Hf₄MoAs₃ (space group I4/mcm, tetragonal); r2SCAN meta-GGA; theoretical bandgap: 0.0 eV
Pb₂O(SO₄) (space group C2/m, monoclinic); HSE06 hybrid DFT; theoretical bandgap: 4.3 eV
BOF (space group Pmc2₁, orthorhombic); r2SCAN+D4; theoretical bandgap: 7.5 eV
Al2AsP (space group I-42d); HSE06 with spin-orbit coupling; theoretical bandgap: 2.1 eV
K2MgH4 (space group I4/mmm); r2SCAN meta-GGA; theoretical bandgap: 1.7 eV
BaHfTe₃ (space group P6₃mc, hexagonal); HSEsol; theoretical bandgap: 0.0 eV
Ra4Cu3TeO12 (space group C2/m); r2SCAN meta-GGA; theoretical bandgap: 0.8 eV
LuBiO₃ (space group P2₁/m, monoclinic); r2SCANh; theoretical bandgap: 3.6 eV